1. Rb5As4 (space group C2/m): r²SCAN density 3.71 g/cm³, energy above the lowest-energy combination of other phases -23 meV atom⁻¹, cohesive energy E_c 2.25 eV atom⁻¹, density of states at the Fermi level 0.26 per eV per atom
2. MgZrNi2Bi2 (space group P-4m2): r2SCAN+rVV10 density 9.08 g/cm³, energy above the lowest-energy combination of other phases 7 meV atom⁻¹, cohesive energy E_c 4.20 eV atom⁻¹, density of states at the Fermi level 0.02 per eV per atom
3. Na5H5O4 (space group Cm): r²SCAN density 2.10 g/cm³, cohesive energy E_c 3.27 eV atom⁻¹
4. Ca2PF (space group R-3m): r²SCAN density 2.59 g/cm³, cohesive energy E_c 4.32 eV atom⁻¹
5. GaNb3HfC3 (space group P3m1): r²SCAN density 8.90 g/cm³, energy above the lowest-energy combination of other phases -17 meV atom⁻¹, density of states at the Fermi level 0.09 per eV per atom
6. NaHSe (space group Pmn21): GGA-PBEsol density 3.02 g/cm³
7. Cs2CrCl6 (space group Fm-3m): r2SCAN+U density 3.25 g/cm³, energy above the lowest-energy combination of other phases 59 meV atom⁻¹
8. ordered Zr0.5Ti1.5As (space group I4mm): GGA-PBEsol density 6.51 g/cm³, density of states at the Fermi level 0.61 per eV per atom
9. SnGa3Sr2H3 (space group P3m1): r2SCAN+rVV10 density 5.13 g/cm³, energy above the lowest-energy combination of other phases 2 meV atom⁻¹, cohesive energy E_c 3.16 eV atom⁻¹
10. half-Heusler RuTiSb (space group F-43m): r²SCAN density 7.82 g/cm³, energy above the lowest-energy combination of other phases 92 meV atom⁻¹, cohesive energy E_c 5.04 eV atom⁻¹, density of states at the Fermi level 1.00 per eV per atom
11. OsBa2C2 (space group P-3m1): GGA-PBE density 6.76 g/cm³, energy above the lowest-energy combination of other phases 90 meV atom⁻¹, cohesive energy E_c 5.54 eV atom⁻¹, density of states at the Fermi level 0.14 per eV per atom
12. Pt5TlAs (space group P4/mmm): r²SCAN density 17.78 g/cm³, cohesive energy E_c 4.94 eV atom⁻¹, density of states at the Fermi level 0.166 per eV per atom
13. ordered ZnI1.5Cl0.5 (space group C2): r2SCAN+rVV10 density 4.47 g/cm³, energy above the lowest-energy combination of other phases 17 meV atom⁻¹, cohesive energy E_c 2.35 eV atom⁻¹
14. Re2RuB (space group C2/m): r²SCAN density 16.55 g/cm³, energy above the lowest-energy combination of other phases 18 meV atom⁻¹, cohesive energy E_c 7.11 eV atom⁻¹, density of states at the Fermi level 0.43 per eV per atom
15. CsBiO2 (space group P-3m1): r²SCAN density 6.58 g/cm³, energy above the lowest-energy combination of other phases 51 meV atom⁻¹, cohesive energy E_c 3.57 eV atom⁻¹
16. TlPbLaCl6 (space group P-6): r2SCAN+rVV10 density 5.46 g/cm³, energy above the lowest-energy combination of other phases 0 meV atom⁻¹, cohesive energy E_c 4.00 eV atom⁻¹